crystal & symmetry & case & theory & remark & result \\
\hline
β-Ga2O3 (C2/m) with F on 5.56% of the O sites (3.2×10²¹ cm⁻³) & - & periodic array of neutral dopants, site beside 3 Ga (1 of them tetrahedral), at the undoped r2SCAN lattice, site symmetry m, no spin-orbit coupling & LAK on r²SCAN geometries & not checked against measurements; another form is close in energy, and other methods may prefer it & penetration of the Fermi level into the conduction band of the impurity-free host with as many electrons in a uniform positive background 1.889 eV \\
C$_{2}$H$_{5}$ dissociation into CH$_{3}$ and CH$_{2}$ on the Si-terminated (011) surface of MnP-type RhSi (lattice axes b < a < c) & - & - & rev-vdW-DF2 & not checked against measurements & surface reaction energy ΔE, each adsorbate in its own cell 0.30 eV \\
tungsten cluster (n = 5) on a bare MgO(100) substrate & - & lowest-energy isomer identified, without surface reaction & rev-vdW-DF2 & the same calculation in r2SCAN+rVV10 missed its lab check & energy gain per atom on clustering of isolated adatoms (positive if clustering is favourable) 3.68 eV; energy required to detach a single atom from the cluster onto the bare surface as an isolated adatom 5.22 eV; formation energy per atom with respect to bulk metal 3.38 eV; cluster binding energy per atom with respect to atoms in vacuum (> 0 if bound) 5.35 eV; energy to split into supported clusters of 3 and 2 atoms 5.78 eV \\
(0001) surface of LaF$_{3}$ & - & reaction La* + 3 F* + 3 SiBr4(g) → La vacancy + LaBr3(g) + 3 SiFBr3(g) at a top La atom (originally bonded to 9 F), in-plane supercell area: 1.33 nm2 & r²SCAN+rVV10 & this method missed its lab check on which materials etch & ΔE$_{overall}$ per atom removed 4.62 eV \\
rutile GeO$_{2}$ & P4$_{2}$/mnm & Mg substitutional on Ge (MgGe) & DD-RSH-CAM & a further charge may be stable & max. stable charge state q 0.00 e; lowest stable net charge -2 e \\
[VO$_{2}$(H$_{2}$O)$_{4}$]⁺ cation in water & - & singlet with a distorted octahedral ligand arrangement & B3LYP-D4/C-PCM with no outer waters & - & bond length r(O-H) at the H bearing the most positive charge 0.973 Å; zero-point vibrational energy (ZPVE) 280.5 kJ mol⁻¹; ligancy of V 6 \\
W(CH$_{3}$)$_{2}$* dissociation to W(CH$_{3}$)* + CH$_{3}$* on Si-terminated WSi$_{2}$(112) (tetragonal phase) & - & - & harmonic transition-state theory on r²SCAN+rVV10//rev-vdW-DF2 & the same calculation in rev-vdW-DF2 missed its lab check on barriers; no saddle, as the path falls straight to the products & log10 of the reverse rate constant in s⁻¹ at 300 °C, per site at unit coverages 6.8 \\
Ge-O bond cleavage in Ge(OH)$_{3}$-OH by HF in aqueous solution & - & 3 extra explicit H2O, [etchant] = 1 M, associative pathway & ωB97M-V/SMD//B3LYP-D4 & this method missed its lab check & electronic energy of the reactant complex relative to the isolated reactants -39.9 kJ mol⁻¹; electronic energy of TS1 (Ge–F bond formation and 2 H transfers) relative to the separated reactants -21.6 kJ mol⁻¹; electronic energy of adduct IM1 with respect to the separated reactants -49.9 kJ mol⁻¹; ΔE(TS2, H transfer) relative to separated reactants -50.0 kJ mol⁻¹; ΔE$_{elec}$ of INT2 (adduct) vs. separated reactants -58.8 kJ mol⁻¹; E$_{el}$(INT3, adduct) − E$_{el}$(separated reactants) -59.4 kJ mol⁻¹ \\
Mo-substitutional Si in freestanding ML MoSi$_{2}$N$_{4}$ & - & - & r²SCAN+rVV10 & not checked against measurements & formation energy when neutral (from diamond-structure Si and bcc Mo) 4.37 eV \\
interstitial C at the Σ7 (321)[-111] symmetric tilt grain boundary in CsCl-type RuAl & - & 1.0 solute atoms per nm² & PBEsol + Landauer transport & the same calculation in r2SCAN missed its lab check on pure metals' clean boundaries; may not be converged & RA_doped − RA_clean -0.060 fΩ m²; AR 1.00 fΩ m²; 1 − T̄ (T̄ = mean electron transmission probability) 57.9 %; area-normalized Landauer conductance 0.5759 ×10¹⁵ S/m² \\
bare NiAl (110) substrate & - & C atom (bonded to O and S, and to 2 Ni of the surface) of intact adsorbed COS, areal coverage of 1.08 per square nanometer & r²SCAN on r²SCAN+rVV10 geometries & at best metastable, as a reacted form is lower & Bader charge on C in the ground state 0.33 e; Bader charge on core-ionised C, counting the hole's positive charge -0.45 e; Bader electron gain ΔN of the adsorbate in response to core ionization (overestimates the transferred charge) 1.04 \\
gas-phase metathesis [Pt(acac)2] + Zn(C$_{2}$H$_{5}$)$_{2}$ → [Pt(C$_{2}$H$_{5}$)(acac)] + Zn(C$_{2}$H$_{5}$)(acac) & - & acac: acetylacetonate & transition-state theory with Eckart tunneling on ωB97M-V//ωB97X-D3(BJ) & not checked against measurements & log10 of the bimolecular rate constant in cm³/(molecule·s) at 100 °C (high-pressure limit) -26.3; log10 of the bimolecular rate constant in cm³/(molecule·s) at 200 °C (high-pressure limit) -24.0; log10 of the bimolecular rate constant in cm³/(molecule·s) at 300 °C (high-pressure limit) -22.5; log10 of the bimolecular rate constant in cm³/(molecule·s) at 400 °C (high-pressure limit) -21.5 \\
interstitial Rh in fluorinated silica glass (SiOF) containing 7% F & - & most stable site in each amorphous cell, cell-averaged & PBEsol on r²SCAN geometries & not checked against measurements; the glass is a bond-switching model; inside a band & (2+/3+) charge transition level above the VBM -1.42 eV \\
Si & Fd$\bar{3}$m & As substituting for Si at the 30° Shockley partial, Burgers vector 1/6⟨112⟩, line along ⟨110⟩, glide plane (111), core structure: glide set, with its core atoms paired along the line, one defect per 15.4 Å of line & dielectric-dependent r²SCAN hybrid on r²SCAN geometries & the same calculation in r2SCAN missed its lab check & dislocation binding energy of the defect with charge +1, positive if attractive 0.12 eV \\
Ag & Fm$\bar{3}$m & Nb at a substitutional site (NbAg) & PBEsol + defect scattering theory & it's magnetic in only some functionals & specific residual resistivity (dilute limit) 18.6 μΩ cm per at.% \\
hydrolysis of the Si–N bond in the silicon nitride cluster model Si(OH)$_{3}$-NH$_{2}$ by water in aqueous solution & - & neat H₂O, associative path, 3 added explicit H₂O & ωB97M-V/SMD//B3LYP-D4 & this method missed its lab check; ωB97M-V's Si-N barriers are far below those from measured etch rates & Gibbs free energy barrier at 25 °C (largest rise from the reactants or any preceding minimum) 53.9 kJ mol⁻¹; log₁₀(k$_{TST}$/s⁻¹) per bond (pure H₂O, 25 °C) 3.4 \\
clean (10$\bar{1}$0) surface of GaN & - & neutral Sc atom on Ga's site, 1.32 nm² simulation cell & RPBE//r²SCAN+rVV10 & r2SCAN+rVV10 missed its lab check & ΔE$_{seg}$ from layer 6 to the surface layer, negative when the atom prefers the surface layer -0.52 eV; segregation energy from the sixth atomic layer to the second atomic layer, negative if favourable -0.13 eV; segregation energy from the 6th to the 3rd atomic layer, negative if favorable -0.08 eV; E(layer 4) − E(layer 6) 0.01 eV \\
gaseous MoO2H & - & name: hydridodioxomolybdenum & ωB97M-V//ωB97X-D3(BJ) & - & E(cation, rearranged minimum) − E(cation, neutral geometry) -1.62 eV; change in anion energy upon geometry optimization from the neutral structure -0.49 eV \\
monoclinic P21/c ZrO$_{2}$ with 18.8% cation-site Bi doping and 4.69% of O sites vacant for charge compensation & - & stress-free, Zr$_{26}$Bi$_{6}$O$_{61}$ SQS supercell, one configuration & r²SCAN+rVV10 & not checked against measurements & minimum pseudocubic lattice parameter 5.208 Å; intermediate-length cell edge in the pseudocubic setting 5.299 Å; length of the longest pseudocubic cell edge 5.350 Å \\
reaction NbBr$_{5}$(g) + 13/2 SiH$_{3}$Cl(g) → NbSi$_{2}$(s) + 5/4 SiBr$_{4}$(g) + 13/4 SiH$_{2}$Cl$_{2}$(g) + 13/2 H$_{2}$(g) & - & - & ωB97M-V with measured sublimation enthalpies and rev-vdW-DF2's formation energy of the solid & this method missed its lab check & enthalpy change of the reaction at 298 K -3.77 eV \\
bare (110)-oriented molybdenum surface & - & C atom (bonded to 3 H and Si, and to Mo of the surface; one of 2 alike) of intact adsorbed SiMe3(NHSiMe3), areal coverage of 0.89 per square nanometer & r²SCAN ΔSCF on r²SCAN+rVV10 geometries & not checked against measurements & core-level C 1s binding-energy shift (relative to C bonded to 3 H and Si in gaseous SiMe3(NHSiMe3), after adding the adsorbate-free surface's work function) -0.94 eV; initial-state part of the C 1s shift (relative to C bonded to 3 H and Si in gaseous SiMe3(NHSiMe3), after adding the adsorbate-free surface's work function) 1.84 eV; final-state (screening) part of the C 1s shift (relative to C bonded to 3 H and Si in gaseous SiMe3(NHSiMe3), after adding the adsorbate-free surface's work function) -2.78 eV \\
wurtzite GaN with La on 16.7% of the cation sites & - & (0001) film at +2% biaxial strain, one quasi-random Ga40La8N48 cell, lowest unconstrained path found for polarization reversal in 48 formula units & r2SCAN meta-GGA & not checked against measurements & switching barrier E$_{b}$ 56.9 meV per formula unit \\
SiC & P63mc & Ga on Si's site at the Si core of the basal 30° Shockley partial, 4H polytype, Burgers vector 1/3⟨1-100⟩, line along ⟨11-20⟩, glide plane (0001), core structure: glide set, with its core atoms paired along the line, one defect per 12.3 Å of line & r2SCAN meta-GGA & this method missed its lab check in Si & dislocation binding energy of the defect with charge -1, positive if attractive 0.31 eV; dislocation binding energy of the defect with charge 0, positive if attractive 1.23 eV \\
bare Ru(0001) & - & C atom (in C8H20N2Si; bonded to N and 3 C; C-N 1.51 Å, C-C 1.52 to 1.53 Å) of reacted SiH2(NHtBu)2 (split into C8H21N2Si (on Ru) and H (on Ru)), coverage 0.63 per nm² & r²SCAN+rVV10 & other products may be lower & z − z(top heavy atom of the adsorbate-free surface) 3.3 Å \\
zincblende SiGe & - & P–P defect pair (PSi–PGe), an ordered alloy, charge 0, atom: Si with 1 P at 2.26 Å and 3 Ge at 2.38 to 2.42 Å, 2.3 Å from the defect & PBEsol ΔSCF on r²SCAN geometries & such values missed their lab check; one k-point can split like atoms by about 0.3 eV; the frozen core may make Si's shifts 10 to 20% too large & Si 2p core-level shift (CLS) referenced to the ideal bulk crystal 0.29 eV \\
gaseous HfCp2Cl & - & name: chlorobis(cyclopentadienyl)hafnium & ωB97M-V without VV10//ωB97X-D3(BJ) & not checked against measurements & average static electronic dipole polarizability 22.7 Å^3 \\
aqueous oxidation of the Ge-Ge bond of GeH3-GeH3 (a cluster model of germanium) by HO2⁻ & - & one-step oxidation, [etchant] = 1 M, 3 extra explicit H2O & B3LYP-D4/C-PCM & this method missed its lab check; ωB97M-V's barriers for Ge and SiGe are far above those from measured etch rates & increase in Gibbs energy at 25 °C across the pair of points setting the barrier in ωB97M-V 113.0 kJ mol⁻¹ \\
isolated Rh adatom on Rh(111) with 0.25 ML of Sn substituted into the surface layer & - & - & transition-state theory on PBEsol & not checked against measurements; the added element's arrangement is assumed & rate constant k$_{hop}$(25 °C) per path, easiest direction 5.6e+06 s⁻¹; rate constant k$_{hop}$(100 °C) per path, easiest direction 6.9e+07 s⁻¹; rate constant k$_{hop}$(250 °C) per path, easiest direction 1.2e+09 s⁻¹; rate constant k$_{hop}$(400 °C) per path, easiest direction 5.9e+09 s⁻¹ \\
LuNiAl$_{2}$ & Cmcm & r2SCAN-relaxed structure, a < c < b & r²SCAN with spin–orbit coupling + Boltzmann transport with a constant mean free path & the same calculation in r2SCAN missed its lab check; so anisotropic that a polycrystal's value can lie far from the mean & 1/(e·abs(mean R$_{H}$)) at 295 K 2.28 ×10²² cm⁻³; μ$_{H}$(295 K) per nm of mean free path 1.63 cm²/Vs \\
yttrium-doped tetragonal ZrO$_{2}$ (space group P42/nmc) with Y on 6.25% of its cation sites and compensating vacancies on 1.56% of its O sites & - & on a (111) polar-phase template at -3% epitaxial strain, in its own energetically favored orientation, one Zr$_{30}$Y$_{2}$O$_{63}$ quasirandom configuration & DFT-LDA & not checked against measurements & ⟨ε$_{∞}$⟩ 5.48 \\
calcium–selenium neutral-atom pair in isolation & - & lowest state found, E(AB) − E(A) − E(B) & scalar-relativistic ωB97M-V & not checked against measurements & pair potential V(r) at r = 0.6 Å 694.0 eV; pair potential V(r) at r = 0.7 Å 425.9 eV; pair potential V(r) at r = 0.8 Å 276.1 eV; pair potential V(r) at r = 0.9 Å 182.5 eV; pair potential V(r) at r = 1 Å 120.7 eV; pair potential V(r) at r = 1.1 Å 79.68 eV \\
reaction chd* → cyclo[CH2CHCHCHCHCH]* + H* on Si-terminated tetragonal MoSi2(112) & - & chd: 1,3-cyclohexadiene & rev-vdW-DF2 & not checked against measurements & surface reaction energy ΔE, each adsorbate in its own cell 0.10 eV \\